Computed values

## orthorhombic B4 Be2 V5 (space group #71), no spin
r2SCAN results
volume: 9.3 Å³ per atom

## monoclinic Ba3 Er2 O6 (space group #12)
HSE06 results
formation energy from the elements: -2.94 eV atom⁻¹

## trigonal barium tetrathiophosphate (space group #164)
r2SCAN+rVV10 results
volumetric mass density: 3.68 g/cm³
energy relative to the most stable decomposition products: -41 meV atom⁻¹
atomisation energy per atom: 4.46 eV atom⁻¹

## triclinic MgSeO₃·H₂O (space group #1)
r2SCAN+U results
volume: 11.6 Å³ per atom

## rhombohedral Fe4 Li3 S7 (space group #146)
r2SCAN results
volumetric mass density: 2.84 g/cm³
atomisation energy per atom: 4.00 eV atom⁻¹

## rhombohedral P3 Rb1 Zn4 (space group #166)
LAK results
formation energy from the elements: -0.45 eV atom⁻¹

## tetragonal Br4 Cr1 Cs2 (space group #123)
r2SCAN+U+rVV10 results
maximum local magnetic moment: 3.53 μ_B
magnetization: 0.00 T
ferromagnetic stabilization energy relative to the lowest competing magnetic order: -7 meV per magnetic atom

## triclinic Fe3 H1 O7 P1 (space group #1)
r2SCAN+U+rVV10 results
formation energy from the elements: -1.82 eV atom⁻¹

## tetragonal As2 F7 Mn2 Y3 (space group #99)
r2SCAN+U results
net magnetic moment μ: 0.00 μB per atom

## tetragonal Co1 Pd2 (space group #140)
PBE results
net magnetic moment μ: 0.87 μB per atom

## NaScSe2 (space group Fd-3m)
r2SCAN results
r2SCAN electronic dielectric constant: 6.41

## monoclinic Hf4 Ni1 Si4 (space group #12)
r2SCAN results
volume: 16.1 Å³ per atom